DFT results

At the DFT-PBEsol level, HfTaC$_{2}$ (space group R-3m) (compare: mixture) shows a PBEsol band gap of 0.00 eV. According to DFT-PBEsol, Sb(SH)S (space group Pnma) (compare: mixture) has a PBEsol band gap of 1.51 eV.